DFT results

crystal  system  method  remark  Fermi-level-independent charge state within the band gap of Si [e]
an O vacancy with added 2 F near the interface of SiO2 on Si(001) (model 3)  0.3 Å into the Si from interface 1  hybrid DFT (HSE06)  one site in one model; shallow levels aren't counted; includes a wider rearrangement of the stack  0.00
O vacancy near the interface of Hf0.5Zr0.5O2/SiO2 on Si(001)  1.3 Å into the amorphous SiO2 from interface 4, the lower (001) face of Si against SiO2, at a site bonded to 2 Si  HISS  one site in one model; shallow levels aren't counted  0.00
an O vacancy near the interface of Si4O5N2 on Si(001)  4.8 Å into the amorphous Si4O5N2 from interface 2, at a site bonded to 2 Si  hybrid DFT (HSE06)  one site in one model; shallow levels aren't counted  0.00
regular Hf atom (as a self-trapping site) near the interface of HfO2/SiO2 on Si(001) (model 2)  0.5 Å into the amorphous SiO2 from interface 2, the first interface of SiO2 with HfO2, at a site bonded to 5 O  hybrid DFT (HSE06)  one site in one model; shallow levels aren't counted  0.00